First-principles data

formula; symmetry; theory; K_0 [GPa]; experiment
ZnSrC₂O₆; R3̄; MACE-MPA-0 (machine-learned potential); 83; -
SrRbSb; P4/nmm; r²SCAN; 16; -
HgSe; Cmc2₁; MACE-MPA-0 (machine-learned potential); 40; HgSe (F-43m): bulk modulus 48.3 GPa
Cu₂MoTi₅; I4/mmm; PBEsol; 143; -